{"formula": "Zn₂ZrCd", "sg": "P4/mmm", "case": "in the MgZrZn₂ lattice", "xc": "GGA-PBEsol", "theoretical VBM–CBM gap [eV]": 0.00}
{"formula": "Al₂Ti₃Zr₃Si", "sg": "P6̄2m", "case": "in the Zr₃Ti₃Sn₂Si lattice", "xc": "HISS", "theoretical VBM–CBM gap [eV]": 0.00}
{"formula": "MgO", "sg": "Fm3̄m", "case": "-0.8% axial strain in the [110] direction", "xc": "PBE0", "theoretical VBM–CBM gap [eV]": 7.28, "experiment": "unstrained MgO (NaCl type, Fm-3m): band gap = 8.0 eV"}
{"formula": "Al₃Pd₂Y", "sg": "P6/mmm", "case": "+3% (101̄0) biaxial strain", "xc": "r²SCAN", "V/N [Å³/atom]": 18.1}
{"formula": "LiThNSe", "sg": "R-3m", "xc": "MACE-MPA-0+D3(BJ) (machine-learned potential)", "V/N [Å³/atom]": 18.8}
{"formula": "KNaIn2Br4", "sg": "P2/m", "xc": "SCAN", "remark": "doubtful: it includes the strain energy of another functional's geometry", "ΔE_f [eV/atom]": -1.37}
{"formula": "BeHgCd₂S₄", "sg": "Pmm2", "xc": "PET-OMat-S (machine-learned potential)", "remark": "without LO-TO splitting", "ω_max(Γ) [cm⁻¹]": 504}
{"formula": "Ti2AlN", "sg": "P63/mmc", "case": "+2.25% shear strain between [0001] and [11-20]", "xc": "r²SCAN", "intrinsic resistivity at 300 K [μΩ cm]": 18.9, "experiment": "unstrained Ti2AlN (P63/mmc): resistivity = 34.3 μΩ cm (300 K, residual resistivity ratio 2.8)"}
{"formula": "In₂ZnTe₄", "sg": "R3m", "xc": "r2SCAN+D3(BJ)", "mass density [g/cc]": 5.848, "mean NN distance [Å]": 2.755, "a-axis lattice constant [Å]": 4.335, "c-axis lattice parameter [Å]": 42.15, "Te-site bond distance averaged over the first neighbor shell [Å]": 2.836, "experiment": "In2ZnTe4 (I-4): density = 5.8 g/cm³"}
{"formula": "α-Ti", "xc": "GGA-PBEsol", "remark": "doubtful", "intrinsic resistivity at 300 K [μΩ cm]": 53.8, "experiment": "resistivity = 42 μΩ cm (bulk)"}
{"formula": "CaBa₂H₆", "sg": "Fm3̄m", "xc": "r²SCAN", "ΔE_f [eV/atom]": -0.46}
{"formula": "wurtzite MgSe", "sg": "P63mc", "case": "-2.4% biaxial strain in the (10-10) plane", "xc": "r²SCAN", "theoretical E_g (direct) [eV]": 3.356, "experiment": "unstrained MgSe (zincblende, F-43m): band gap = 4.0 eV"}
{"formula": "Zn₃Pd₂Zr", "sg": "P4mm", "xc": "r²SCAN", "mass density [g/cc]": 8.959, "mean NN distance [Å]": 2.670, "a-axis lattice constant [Å]": 3.165, "c-axis lattice parameter [Å]": 9.257, "Zr-site bond length averaged over the 14 nearest neighbours [Å]": 3.020}
{"formula": "MgBa₂As₂", "sg": "Cmc2₁", "xc": "r²SCAN", "V/N [Å³/atom]": 32.8}
{"formula": "HgCd₂STe₂", "sg": "Cm", "xc": "PET-OMAD-S (machine-learned potential)", "VRH shear modulus G [GPa]": 13.94, "Hill Young's modulus E_H [GPa]": 37.94, "ν_H": 0.360, "polycrystalline longitudinal elastic wave velocity v_l [km s⁻¹]": 3.163, "polycrystalline transverse sound velocity [km s⁻¹]": 1.478, "elastic-constant Debye temperature T_D [K]": 157.9}
{"formula": "ordered Sc₀.₂₅Ga₀.₂₅Al₀.₅N", "sg": "P4mm", "case": "under an applied pressure of 6 GPa", "xc": "r²SCAN", "remark": "without LO-TO splitting", "ω_max(Γ) [cm⁻¹]": 792}
{"formula": "Au₃PdSc₂", "sg": "P4mm", "xc": "r²SCAN", "V/N [Å³/atom]": 18.0}
{"formula": "GaIn₂P₂As", "sg": "I4̄m2", "xc": "r2SCAN50", "theoretical E_g (direct) [eV]": 3.425}
{"formula": "Ti₄SiC₂S", "sg": "P6̄m2", "xc": "r²SCAN", "electronic density of states near the Fermi level (within about 0.2 eV) [states/eV per atom]": 0.363}
{"formula": "YSeI", "sg": "Pmmn", "case": "(001) biaxial strain, ε_∥ = -3%, ε_⊥ = 0", "xc": "LDA", "total energy per atom referenced to zero strain [meV per atom]": 20.66, "average in-plane stress (tensile positive) [GPa]": -3.632}
{"formula": "VK₂I₃F", "sg": "Immm", "xc": "HSE", "V/N [Å³/atom]": 32.5}
{"formula": "GaAg₂EuGe", "sg": "I4mm", "xc": "LDA", "magnetization M [μ_B/atom]": 1.36}
{"formula": "Ti₄Nb₃ZrGe₄", "sg": "Amm2", "xc": "HISS", "electronic density of states near the Fermi level (within about 0.4 eV) [states/eV per atom]": 0.480}
{"formula": "In₂Se", "sg": "R3̄m", "case": "in the In₂S lattice", "xc": "HSE", "electronic density of states near the Fermi level (within about 0.2 eV) [states/eV per atom]": 0.265}
{"formula": "FeB-type TiSi", "sg": "Pnma", "xc": "LDA", "V/N [Å³/atom]": 14.2}
{"formula": "CuScY", "sg": "P4/nmm", "xc": "GGA-PBEsol", "electronic density of states near the Fermi level (within about 0.2 eV) [states/eV per atom]": 1.229, "VRH shear modulus G [GPa]": 20.98, "Hill Young's modulus E_H [GPa]": 57.00, "elastic tensor component C11 [GPa]": 82.11, "elastic tensor component C12 [GPa]": 58.75, "elastic tensor component C13 [GPa]": 53.85}
{"formula": "Ga₅InSe₆", "sg": "Cm", "xc": "HSE06+D3(BJ)", "V/N [Å³/atom]": 24.3}
{"formula": "Pt₃Ru", "sg": "Cmmm", "xc": "TPSS", "V/N [Å³/atom]": 14.9}
{"formula": "RhRuZr₄", "sg": "P4/mmm", "xc": "r²SCAN", "V/N [Å³/atom]": 19.1}
{"formula": "Zn₃Co", "sg": "I4/mmm", "case": "in the CoPt₃ lattice", "xc": "GGA-PBEsol", "theoretical VBM–CBM gap [eV]": 0.00}
{"formula": "LaHBrI", "sg": "R3m", "case": "under an applied pressure of 2 GPa", "xc": "HSE06+D3", "a-axis lattice constant [Å]": 4.094, "c-axis lattice parameter [Å]": 21.41, "mass density [g/cc]": 5.559, "mean NN distance [Å]": 2.738, "shortest center-to-vertex distance in the La coordination polyhedron [Å]": 2.364, "maximum first-shell bond length around lanthanum [Å]": 2.364}
{"formula": "In₂CdCo₆Sc₃", "sg": "C2/m", "xc": "AM05", "remark": "doubtful: it includes the strain energy of another functional's geometry", "ΔE_f [eV/atom]": -0.16}